DFT results

Within TASK, W on Ga's site with added H near the interface of amorphous SiO2 on amorphous InGaZnO4 (model 2) (2.5 Å into the amorphous InGaZnO4 from interface 1) (remark: one site in one model; the glass itself may hold the carrier; the passivant doesn't stay bonded at the defect; includes a wider rearrangement of the stack; an unsure charge correction; its depth differs with its charge; the same calculation in HSE06 missed its lab check) is found to have a defect level (+4/+2) above EV of a-InGaZnO4 of 2.17 eV. an O vacancy with added S near the interface of amorphous Al2O3 on amorphous InGaZnO4 (0.4 Å into the amorphous Al2O3 from interface 2) was studied in TASK (remark: one site in one model; a metastable level in HSE06; the defect moves or rebonds away from this site; includes a wider rearrangement of the stack; its depth differs with its charge; the same calculation in HSE06 missed its lab check), where its defect level (+4/+3) above EV of a-InGaZnO4 equals 1.04 eV.